DFT results

We ran r2SCAN+rVV10 on the reaction N-H* + MoCp2H2 → N-MoH2(C5H5)* + CpH (MoCp2H2 = bis(cyclopentadienyl)dihydridomolybdenum) on AlN(0001) with 3/4 ML NH2 and 1/4 ML NH3 on the top-layer Al atoms (1.00 nm² supercell) (remark: not checked against measurements; other bonds change too; the gaseous product is hardly bound there; the polar slab has an unscreened field) and found that its reaction energy to the adsorbed products, relative to the separated reactants is 1.69 eV.
We ran optB88-vdW//rev-vdW-DF2 on N(CH3)3* → CH3N(CH2)CH3* + H* on Pt(111) (remark: not checked against measurements) and found that its surface reaction energy ΔE, each adsorbate in its own cell is -0.05 eV.
We ran RPBE//rev-vdW-DF2 on the reaction SiHOCH(CH2N(CH3)2)(CH3)* → SiOCH(CH2N(CH3)2)(CH3)* + H* on Ni-terminated δ-Ni2Si(100) (axes b < a < c) (remark: not checked against measurements) and found that its surface reaction energy ΔE, each adsorbate in its own cell is -0.21 eV.
We ran HSE06-D3(BJ)//r2SCAN+rVV10 on the reaction Si2Cl6 → SiCl3* + SiCl3* (dissociative adsorption; SiCl3 = trichlorosilyl) on bare β-Si3N4(0001) (1.50 nm² supercell) (remark: not checked against measurements; other bonds change too) and found that its reaction energy relative to the separated reactants is -5.79 eV.
We ran RPBE//rev-vdW-DF2 on the reaction SiF3N(CH3)2* → N(CH3)2* + SiF3* on Si-terminated PtSi(011) (axes b < a < c) (remark: not checked against measurements) and found that its surface reaction energy ΔE, each adsorbate in its own cell is -1.14 eV.
When the reaction CH3C(C)CH3* → CH3C(C)CH2* + H* on Si-terminated Mo5Si3(110) is calculated with optB88-vdW//rev-vdW-DF2 (remark: not checked against measurements), the surface reaction energy ΔE, each adsorbate in its own cell is -0.01 eV.
When the reaction Si-F + HF → Si-F + HF of one molecule with one Si-F bond in 7 at.% F-doped silica glass (SiOF) modeled as Si36F8O68 (attack at Si bearing 1 F and 3 O, leaving F attached to 1 Si, one 1.59 Å bond chosen as representative) is calculated with rev-vdW-DF2 on r2SCAN+rVV10 geometries (remark: the same calculation in r2SCAN+rVV10 missed its lab check on reaction energies; the glass is a bond-switching model; an exchange, so it measures only a rearrangement of the glass), the final-state energy relative to the free reactant molecule and pristine glass (by-product in the gas phase, negative if exoergic) is 0.00 eV.
We ran RPBE//r2SCAN+rVV10 on the reaction H* + H* → H2(g) (recombinative desorption) at neighbouring atoms of two dimers in one row (Si-H and Si-H) on otherwise clean Si(001)-2×1 with an in-plane strain of −3.0% (2.22 nm² surface cell) (remark: not checked against measurements; a state with two lone dangling bonds may have a lower, spin-polarized form) and found that its net reaction energy to the desorbed, separated products is 1.19 eV, its ΔE_rxn (adsorbed products, before desorption) is 1.22 eV and its energy required to desorb the gaseous product is -0.03 eV.
We ran RPBE//rev-vdW-DF2 on the reaction H2O* + Br* → HBr* + OH* on the Mo(110) surface (remark: not checked against measurements) and found that its surface reaction energy ΔE, each adsorbate in its own cell is 1.31 eV.
We ran rev-vdW-DF2//r2SCAN+rVV10 on the reaction O-H* + HfCp2Me2 → O-Hf(C5H5)2Me* + CH4 (HfCp2Me2 = bis(cyclopentadienyl)dimethylhafnium) on amorphous TiO2 with 4.1 OH per 100 Å² of surface (1.46 nm² supercell) (remark: not checked against measurements; one patch of a glass that a learned potential made) and found that its reaction energy to the adsorbed products, relative to the separated reactants is -2.91 eV, its reaction energy between isolated reactants and isolated products is -2.69 eV and its energy of desorption of the volatile product is 0.22 eV.
We ran rev-vdW-DF2 on the reaction Al(iPr-amd)Cl* → Al(iPr-amd)* + Cl* on Al-terminated θ-CuAl2(001) (iPr-amd: N,N'-diisopropylacetamidinate) (remark: this method puts whole depositions too far uphill) and found that its surface reaction energy ΔE, each adsorbate in its own cell is 0.38 eV.
We ran r2SCAN+rVV10//rev-vdW-DF2 on the decomposition of chemisorbed or physisorbed SiHCl to surface-bound SiCl and H on Si/Ti-terminated Ti5Si3(0001) (remark: not checked against measurements; run without spin, with rev-vdW-DF2's change with spin added; the program warned about an electronic state) and found that its surface reaction energy ΔE, each adsorbate in its own cell is -0.53 eV.